Simulation summary

With rMS-RPBEl, we obtain for the point defect Zn_Al in tetragonal V4MoAl (space group No. 123) (1 in 4) (remark: doubtful: it includes the strain energy of another functional's geometry) a substitutional energy of 0.5 eV.
With DFT-LDA, we obtain for the point defect Ta_V in orthorhombic Ag3VTe4 (space group No. 31) (1 in 4) (remark: doubtful: it includes the strain energy of another functional's geometry) a substitutional energy of 0.1 eV.
With r²SCAN, we obtain for the point defect Sn_In (site 1 of 2) in rhombohedral ScInO3 (space group No. 146) (1 in 8) a substitutional energy of 1.7 eV.
Calculations on Pb substituting for In in In2GaAsSb2 (space group I-4m2) (1 in 10) with HSE (remark: doubtful) yield a substitutional energy of 1.3 eV.
Calculations on the point defect Sb_Sn (next to 6 Se) in trigonal TaSn2SSe5 (space group No. 156) (1 in 8) with MACE-MPA-0 (machine-learned potential) (remark: doubtful: it includes the strain energy of another functional's geometry) yield a substitutional energy of 0.6 eV.
With HSE, we obtain for the point defect N_P in ordered chalcopyrite ZnSnP2 (1 in 16) a substitutional energy of 1.5 eV.
With PET-OMAD-S (machine-learned potential), we obtain for the point defect Zn_Ga in Nb2GaC MAX phase (space group No. 194) (1 in 8) a substitutional energy of 0.7 eV.
With GGA-PBEsol, we obtain for the point defect Ni_Zn in triclinic ZnIn2S2Se2 (space group No. 1) (1 in 5) a substitutional energy of 1.7 eV.
With DFT-LDA, we obtain for the point defect Cl_F in tetragonal ordered Ba0.5Sr0.5AgTeF (space group No. 99) (1 in 8) (remark: doubtful: it includes the strain energy of another functional's geometry) a substitutional energy of 2.8 eV.
With PET-MAD-S 1.6+D3(BJ) (machine-learned potential), we obtain for the point defect Bi_Hf in triclinic HfAt4 (space group No. 2) (1 in 6) a substitutional energy of 2.3 eV.
With GGA-PBEsol, we obtain for the point defect Ga_Ag in tetragonal AgAlTe2 (space group No. 122) (1 in 8) a substitutional energy of 1.1 eV.
Calculations on N substituting for P (next to 2 Ga and 2 In) in InGaPAs (space group Pmm2) (1 in 8) with DFT-LDA (remark: doubtful: it includes the strain energy of another functional's geometry) yield a substitutional energy of 0.7 eV.
With PET-OMat-S (machine-learned potential), we obtain for the point defect Si_Sb in cubic MnRhSb (space group No. 216) (1 in 8) a substitutional energy of 0.1 eV.
With r²SCAN, we obtain for Te substituting for Sb (site 5 of 5) in In2Al6As3Sb5 (space group R3m) (1 in 15) (remark: doubtful) a substitutional energy of 0.5 eV.
Calculations on the point defect Sr_Ba (10-fold site) in monoclinic BaHBr2 (space group No. 10) (1 in 8) with PET-OMat-S+D3(BJ) (machine-learned potential) yield a substitutional energy of 0.3 eV.
With GGA-PBEsol, we obtain for the point defect Ni_Pt (site 1 of 4) in tetragonal V2Pt9Ag (space group No. 123) (1 in 18) a substitutional energy of 0.3 eV.